Q: What does optB88-vdW//r²SCAN+rVV10 give for the reaction [C5H4N]* + HfCp(NMe2)3 → NMe2* + [C5H4N]Hf(C5H5)(NMe2)2* (HfCp(NMe2)3 = (cyclopentadienyl)tris(dimethylamido)hafnium) at a full inhibitor layer of pyridine (bound by pyridine → C5H4N* + ½ H2; 4.7 per nm²) on bare (111) face of copper (1.48 nm² periodic slab model) (remark: not checked against measurements; from a constrained structure, not a true saddle)?
A: The TS energy relative to separated reactants is 4.59 eV and the reaction barrier from the adsorbed state is 5.41 eV.

Q: What does rev-vdW-DF2//r²SCAN+rVV10 give for the reaction O-H* + HfCl4 → O-HfCl3* + HCl on amorphous Si2N2O (1.7 NH2/nm², 3.4 OH/nm², 3.4 NH/nm²) (1.18 nm² periodic slab model) (remark: r2SCAN+rVV10 missed its lab check on barriers; its edge-sharing tetrahedra may be unusually reactive; one patch of a glass that a learned potential made; the saddle may be that of another motion; the slab has a lower form)?
A: The TS energy relative to separated reactants is -0.74 eV.

Q: What does rev-vdW-DF2 on r²SCAN+rVV10 geometries give for the reaction Si-O + H2S → Si-SH + H-O of one molecule with one Si-O bond in methylated silica glass (SiCOH) with three Si atoms for every two methyl groups (simulation cell Si27C18O45H54) (one representative site, d(Si–O) = 1.63 Å, ∠Si–O–Si = 148°, attacked Si bound to 3 O + 1 C, leaving O to 2 Si) (remark: barely checked against measurements; the glass is a bond-switching model; probably about 0.2 eV too low, to judge by coupled cluster on molecules)?
A: The TS energy (relative to the isolated molecule and bare glass) is 1.98 eV and the reaction barrier measured from the molecule's most stable state beside the bond is 1.91 eV.

Q: What does ωB97M-V//r²SCAN+rVV10 give for the reaction O-H* + HfCpCl3 → O-HfCl3* + CpH (HfCpCl3 = trichloro(cyclopentadienyl)hafnium) at a full inhibitor layer of (dimethylamino)trimethylsilane (bound by SiMe3(NMe2) + H* → SiC3H9* + C2H7N; 2.8 per nm²), less one molecule per cell, on non-crystalline SiO2 with 4.1 surface OH groups per square nanometer (1.45 nm² periodic slab model) (remark: not checked against measurements; one patch of a glass that a learned potential made; the slab has a lower form)?
A: The TS energy relative to separated reactants is 0.79 eV, the reaction barrier from the adsorbed state is 1.64 eV, the TS energy on the inhibited surface relative to that on the uninhibited surface, each at its best site is 0.68 eV, the ΔE, separated reactants → adsorbed products is -0.51 eV and the net reaction energy with reactants and products at infinite separation is 0.05 eV.

Q: What does r²SCAN+rVV10 give for the reaction Hf(OtBu)4 → Hf(OtBu)3* + OtBu* (Hf(OtBu)4 = tetrakis(tert-butoxo)hafnium) on hydroxylated monoclinic ZrO2(-111), with 4.5 bridging OH per nm² (1.33 nm² cell) (remark: this method missed its lab check on barriers; a lower path may exist; crowded by its periodic images; the saddle may be that of another motion)?
A: The TS energy relative to separated reactants is -1.59 eV.

Q: What does r²SCAN+rVV10 give for the reaction N-H* + MoCl5 → N-MoCl4* + HCl at a full inhibitor layer of butanoic acid (bound by nPrCOOH + NH2* → C4H7O2* + NH3; 4.3 per nm²) on amorphous Si3N4 with 4.3 NH2 and 4.3 NH per 100 Å² of surface (1.16 nm² periodic slab model) (remark: not checked against measurements; from a constrained structure, not a true saddle; its edge-sharing tetrahedra may be unusually reactive; one patch of a glass that a learned potential made; the slab has a lower form)?
A: The TS energy relative to separated reactants is 1.18 eV and the TS energy on the inhibited surface relative to that on the uninhibited surface, each at its best site is 2.18 eV.

Task: estimate the HSE06-D3(BJ)//r²SCAN+rVV10 result for the reaction O-H* + HfCl4 → O-HfCl3* + HCl at a full inhibitor layer of aniline (bound by aniline + OH* → C6H6N* + H2O; 4.5 per nm²), less one molecule per cell, on amorphous Al2O3 with 7.2 OH per nm² (1.11 nm² cell) (remark: not checked against measurements; a higher saddle may lie on the way; from a constrained structure, not a true saddle; one patch of a glass that a learned potential made; the slab has a lower form).
Answer: TS energy relative to separated reactants -0.71 eV, reaction barrier from the adsorbed state 1.01 eV and TS energy on the inhibited surface relative to that on the uninhibited surface, each at its best site 1.17 eV

Q: What does rev-vdW-DF2//r²SCAN+rVV10 give for the reaction Mo(CO)6 → Mo(CO)5* + CO* at a full inhibitor layer of hexafluoroacetylacetone (enol) (bound by Hhfac → C5HO2F6* + ½ H2; 2.6 per nm²) on bare (110) face of molybdenum (1.54 nm² periodic slab model) (remark: not checked against measurements; the inhibitors move aside, over an unknown barrier; the top may be a constrained point on the way into the layer)?
A: The TS energy relative to separated reactants is 3.72 eV and the TS energy on the inhibited surface relative to that on the uninhibited surface, each at its best site is 8.35 eV.

Task: estimate the rev-vdW-DF2//r²SCAN+rVV10 result for the reaction HfCl4 → HfCl3* + Cl* at a full inhibitor layer of butanal (bound by butanal → C4H7O* + ½ H2; 5.6 per nm²) on clean TiN(100) (1.78 nm² periodic slab model) (remark: not checked against measurements; an unconfirmed saddle; other bonds change too).
Answer: TS energy relative to separated reactants -0.17 eV and TS energy on the inhibited surface relative to that on the uninhibited surface, each at its best site 1.49 eV

Task: estimate the rev-vdW-DF2//r²SCAN+rVV10 result for the reaction Ru(EtCp)2 → C14H17Ru* + H* (by C-H scission, on the surface's metal atoms; Ru(EtCp)2 = bis(ethylcyclopentadienyl)ruthenium) on (0001)-oriented Ru with a (2×2) superstructure of hcp-bound O (one O per four surface Ru atoms) (1.01 nm² periodic slab model) (remark: r2SCAN+rVV10 missed its lab check on barriers).
Answer: TS energy relative to separated reactants -0.81 eV

Task: estimate the RPBE//r²SCAN+rVV10 result for the reaction H2O(g) → OH* + H* (dissociative adsorption; OH goes to the In rest atom and H to the In adatom) at an adatom and the nearest rest atom (bare In and bare In) on clean InN(0001)-(2×2) surface with In adatoms (1.30 nm² simulation cell) (remark: r2SCAN+rVV10 missed its lab check on barriers; its electronic state is in doubt).
Answer: transition state energy with respect to the isolated reactants 0.48 eV

Task: estimate the rev-vdW-DF2//r²SCAN+rVV10 result for the reaction [C5H4N]* + Mo(NtBu)2(NMe2)2 → NMe2* + [C5H4N]Mo(NtBu)2(NMe2)* (Mo(NtBu)2(NMe2)2 = bis(tert-butylimido)bis(dimethylamido)molybdenum) at a full inhibitor layer of pyridine (bound by pyridine → C5H4N* + ½ H2; 4.7 per nm²) on bare (110) face of tungsten (1.48 nm² periodic slab model) (remark: not checked against measurements; from a constrained structure, not a true saddle).
Answer: TS energy relative to separated reactants 5.02 eV and reaction barrier from the adsorbed state 5.64 eV

Task: estimate the rev-vdW-DF2 on r²SCAN+rVV10 geometries result for the reaction Hf-O + H2 → Hf-H + H-O of one molecule with one Hf-O bond in amorphous HfO2 (at one 2.2 Å bond picked as typical, with the attacked Hf bonded to 8 O, and the leaving O to 3 Hf at angles of 103° and 144° to the bond) (remark: barely checked against measurements; a learned potential made the glass; other bonds change too; probably about 0.2 eV too low, to judge by coupled cluster on molecules; the search is unsure in glasses with a metal; the attacked bond doesn't fully break; a higher saddle may lie on the way).
Answer: TS energy (relative to the isolated molecule and bare glass) 2.73 eV

Task: estimate the r²SCAN+rVV10 result for the reaction Si-H* + Hf(NMe2)4 → Si-NMe2* + HfH(NMe2)3 (Hf(NMe2)4 = tetrakis(dimethylamido)hafnium) at a full inhibitor layer of butylphosphonic acid (bound by BuPO3H2 + H* → PC4H10O3* + H2; 5.1 per nm²) on 2×1-reconstructed Si(100) with both atoms of each dimer terminated by one H apiece (1.18 nm² periodic slab model) (remark: not checked against measurements; a surface atom is drawn up, over an unknown barrier; from a constrained structure, not a true saddle; other bonds change too).
Answer: TS energy relative to separated reactants 5.31 eV and reaction barrier from the adsorbed state 6.05 eV

Task: estimate the HSE06-D3(BJ)//r²SCAN+rVV10 result for the reaction [C4H9O3P]H* + HfCl4 → [C4H9O3P]HfCl3* + HCl at a full inhibitor layer of butylphosphonic acid (bound by BuPO3H2 + OH* → PC4H10O3* + H2O; 5.6 per nm²), less one molecule per cell, on Cu native-oxide surrogate, Cu2O(100) with 5.6 bridging OH per square nanometer (1.43 nm² periodic slab model) (remark: not checked against measurements; from a constrained structure, not a true saddle; the reference layer relaxed to a lower form).
Answer: TS energy relative to separated reactants 1.02 eV and reaction barrier from the adsorbed state 1.62 eV

Q: What does PBE0-D3(BJ) on r²SCAN+rVV10 geometries give for the reaction P-O + HF → P-F + H-O of one molecule with one P-O bond in Si32P4O74 supercell representing PSG with Si/P = 8 (one typical site, d(P–O) = 1.57 Å, ∠P–O–Si = 132°, attacked P coordination 4 O, leaving O coordination 1 P + 1 Si) (remark: barely checked against measurements; the glass is a bond-switching model; other bonds change too; probably about 0.2 eV too low, to judge by coupled cluster on molecules; the highest of 2 saddles; the H passes by way of another atom; a higher saddle may lie on the way)?
A: The TS energy (relative to the isolated molecule and bare glass) is 1.06 eV and the reaction barrier measured from the molecule's most stable state beside the bond is 1.27 eV.